DFT results

Formula; Space group; Functional; Result
Sr₃V₂O₆; P1̄; r2SCAN+U; "single-crystal elastic constant C44 80.3 GPa; single-crystal elastic constant C55 75.5 GPa; single-crystal elastic constant C66 73.9 GPa; single-crystal elastic constant C14 18.0 GPa; single-crystal elastic constant C15 -3.4 GPa; single-crystal elastic constant C16 -6.2 GPa"
SrPd2Ge2; P4/nmm; DFT (r2SCAN); "interband contribution to ε_2 at 3 eV 4.2; interband contribution to ε_2 at 5 eV 7.2"